DFT results

Compound & Space group & Method & Volume [Å³ per atom] \\
\hline
CsSc$_2$S$_3$ & P-3m1, no. 164 & DFT-LDA & 21.2 \\
PtSbAs & Pnma, no. 62 & DFT (r2SCAN) & 22.1 \\